Task: estimate the PBEsol result for Cd2Al3InO8 in R-3m.
Answer: electron effective mass 0.26 m_0

Task: estimate the rMS-RPBEl result for TiSiO₄ in Cmmm.
Answer: electron effective mass 0.87 m_0

Q: What does rVV10 give for NaZnCl3 in Cmc21?
A: The electron effective mass is 0.42 m_0.

Q: What does TASK give for Ca₃S₂Te in P-3m1?
A: The electron effective mass is 0.42 m_0.

Task: estimate the SG4 result for ordered Mg₀.₅Hg₀.₅Te in P3m1.
Answer: electron effective mass 0.04 m_0

Q: What does rev-vdW-DF2 give for Ba₃Sb₂ in P-3m1 (remark: doubtful: the gap is so narrow that the bands may be inverted)?
A: The electron effective mass is 0.33 m_0.

Task: estimate the BEEF-vdW result for Rb2Na2TiSe4 in C222 (remark: doubtful).
Answer: electron effective mass 2.13 m_0

Task: estimate the SOGGA result for Ga5P2As3 in C2.
Answer: electron effective mass 0.07 m_0

Task: estimate the r2SCAN+D3(BJ)-ATM result for ordered LiZnAs₀.₅P₀.₅ in Cm.
Answer: electron effective mass 0.21 m_0

Task: estimate the PBEsol result for Sr6Ca2N4Se in R3m (remark: doubtful: the gap is so narrow that the bands may be inverted).
Answer: electron effective mass 0.85 m_0

Q: What does LDA give for Ag₃ScIn₂Te₆ in C2?
A: The electron effective mass is 0.18 m_0.

Q: What does SCAN give for BaCa2Bi2 in P-3m1?
A: The electron effective mass is 0.51 m_0.

Task: estimate the LDA result for ordered Rb₀.₂₅K₀.₅Na₀.₂₅Br in P2/m.
Answer: electron effective mass 0.34 m_0

Q: What does r2SCAN+D3(BJ)-ATM give for Bi3ScS3Te3 in Pm (remark: doubtful)?
A: The electron effective mass is 0.31 m_0.

Q: What does r2SCAN give for PbNb2O6 in C2/m?
A: The electron effective mass is 1.01 m_0.

Q: What does r2SCAN+D3(BJ) give for Sc3HF2Br3I3 in Cm (remark: doubtful)?
A: The electron effective mass is 1.19 m_0.

Task: estimate the r2SCAN result for BeCu₂GeTeSe₃ in P1.
Answer: electron effective mass 0.25 m_0

Q: What does r2SCAN give for Cd2In3AlO8 in R-3m?
A: The electron effective mass is 0.23 m_0.

Task: estimate the LAK result for ordered Ca₀.₅Sr₂.₅As₂ in P-3m1.
Answer: electron effective mass 0.55 m_0

Task: estimate the LDA result for NiZrF₆ in R-3 (remark: doubtful).
Answer: electron effective mass 1.61 m_0

Task: estimate the SCAN+rVV10 result for CsBeP in P4/nmm.
Answer: electron effective mass 0.48 m_0

Task: estimate the r2SCAN result for ordered GeS₀.₅Se₀.₂₅Te₀.₂₅ in Cm (remark: doubtful: it relaxed to a cell whose proportions differ from the given one's by over 8%).
Answer: electron effective mass 0.22 m_0

Q: What does OFR2 give for Rb2TaSI5 in I4mm (remark: doubtful)?
A: The electron effective mass is 0.83 m_0.

Q: What does HISS give for HgPb₃STe₃ in R3m?
A: The electron effective mass is 0.44 m_0.

Task: estimate the PBEsol result for RbKS in F-43m.
Answer: electron effective mass 0.35 m_0

Q: What does PBEsol give for HfSi₃C₄ in P-4m2?
A: The electron effective mass is 0.38 m_0.

Task: estimate the HSE06 result for AlGa₂PSb₂ in I-4m2.
Answer: electron effective mass 0.21 m_0

Q: What does BEEF-vdW give for Mg₂ScNbO₆ in Fm-3m?
A: The electron effective mass is 0.28 m_0.

Task: estimate the PBEsol result for MgBeGe₂As₃P in P1 (remark: doubtful).
Answer: electron effective mass 0.20 m_0

Q: What does r2SCAN give for ordered Sr₃As₀.₅P₁.₅ in Cm (remark: doubtful: it relaxed to a cell whose proportions differ from the given one's by over 8%)?
A: The electron effective mass is 0.71 m_0.

Task: estimate the PBEsol result for Ac₄Se₃SBr₄ in I-42m.
Answer: electron effective mass 0.54 m_0

Q: What does PBEsol give for PbZn₃TeSSe₂ in Cm?
A: The electron effective mass is 0.23 m_0.